DFT results

formula & symmetry & method & remark & energy of mixing from Pt2SSeTe2 and Pt2SOTe2 in the P3m1 structure [meV/atom] \\
\hline
Pt$_{4}$S$_{2}$SeOTe$_{4}$ & Cm & PBEsol & doubtful: it includes the strain energy of another functional's geometry & 22.62 \\